First-principles data

NaSmS2 in R-3m, evaluated at temperature T = 300 K / r2SCAN / median free path (heat carriers): 19 nm / median speed (heat carriers): 2.4 km/s / median lifetime (heat carriers): 7.5 ps
CaCuO2 in Cmcm, evaluated at temperature T = 600 K / r2SCAN / median free path (heat carriers): 7.8 nm / median speed (heat carriers): 3.8 km/s / median lifetime (heat carriers): 2.0 ps
In2Ga3P3S3 in Pmm2, evaluated at temperature T = 600 K / r2SCAN / median free path (heat carriers): 18 nm / median speed (heat carriers): 2.1 km/s / median lifetime (heat carriers): 10 ps
CoCrF6 in P-1, evaluated at temperature T = 300 K / r2SCAN+U / median free path (heat carriers): 19 nm / median speed (heat carriers): 3.4 km/s / median lifetime (heat carriers): 5.3 ps
Ru2Ge3 in Pbcn, evaluated at temperature T = 300 K / r2SCAN / median free path (heat carriers): 32 nm / median speed (heat carriers): 2.9 km/s / median lifetime (heat carriers): 11 ps
Cs2PdI2Br4 in I4/mmm, evaluated at temperature T = 300 K / r2SCAN+rVV10 / median free path (heat carriers): 4.6 nm / median speed (heat carriers): 1.4 km/s / median lifetime (heat carriers): 3.4 ps
LaMgAuP2 in P3m1, evaluated at temperature T = 300 K / r2SCAN / median free path (heat carriers): 34 nm / median speed (heat carriers): 2.1 km/s / median lifetime (heat carriers): 19 ps
CoAuO2 in R-3m, evaluated at temperature T = 600 K / r2SCAN+U / median free path (heat carriers): 37 nm / median speed (heat carriers): 4.0 km/s / median lifetime (heat carriers): 8.2 ps
In2SnSiP4 in Fmm2, evaluated at temperature T = 300 K / r2SCAN / median free path (heat carriers): 130 nm / median speed (heat carriers): 2.4 km/s / median lifetime (heat carriers): 56 ps
perovskite gadolinium scandium oxide, evaluated at temperature T = 600 K / r2SCAN / median free path (heat carriers): 21 nm / median speed (heat carriers): 3.1 km/s / median lifetime (heat carriers): 5.0 ps
Sr3N2 in R-3, at 300 K / r2SCAN / median free path (heat carriers): 27 nm / median speed (heat carriers): 2.4 km/s / median lifetime (heat carriers): 11 ps
CaGe2O5 in P-1, at 300 K / r2SCAN / median free path (heat carriers): 29 nm / median speed (heat carriers): 3.8 km/s / median lifetime (heat carriers): 6.9 ps
orthorhombic magnesium tin nitride, evaluated at temperature T = 300 K / r2SCAN / median free path (heat carriers): 400 nm / median speed (heat carriers): 3.4 km/s / median lifetime (heat carriers): 100 ps
AgCu2TaS4 in P-42m, evaluated at temperature T = 300 K / r2SCAN / median free path (heat carriers): 130 nm / median speed (heat carriers): 1.8 km/s / median lifetime (heat carriers): 54 ps
zircon-type terbium orthoarsenate, evaluated at temperature T = 600 K / r2SCAN / median free path (heat carriers): 21 nm / median speed (heat carriers): 3.1 km/s / median lifetime (heat carriers): 7.0 ps
Pt2Te3 in R-3m, at 300 K / r2SCAN+rVV10 / median free path (heat carriers): 47 nm / median speed (heat carriers): 1.6 km/s / median lifetime (heat carriers): 23 ps